Computed values

Task: estimate the DFT-PBEsol result for CsTi2P2 (space group I4/mmm).
Answer: theoretical density 3.792 g cm⁻³, mean nearest-neighbour distance 2.703 Å, lattice parameter a 4.191 Å, unit cell dimension c 14.49 Å and mean Ti-site bond distance (CN = 4) 2.425 Å

Task: estimate the DFT-PBEsol result for NbAlO2 (space group R-3m).
Answer: theoretical density 6.033 g cm⁻³, mean nearest-neighbour distance 2.085 Å, lattice parameter a 2.786 Å, unit cell dimension c 18.66 Å and mean Al-site bond distance (CN = 6) 1.898 Å